{"formula": "TiPt4Se5Te5", "sg": "P3m1", "case": "sulfur incorporated on the tellurium sublattice (site 2 of 5), on 1 of 15 sublattice sites", "xc": "MS0", "remark": "doubtful: it includes the strain energy of another functional's geometry", "substitution energy [eV]": 0.12}
{"formula": "beryllium diphosphide", "sg": "C2/c", "xc": "DD-RSH-CAM", "computed max. energy gap near EF [eV]": 1.597, "computed highest occupied to lowest unoccupied eigenvalue gap [eV]": 1.597}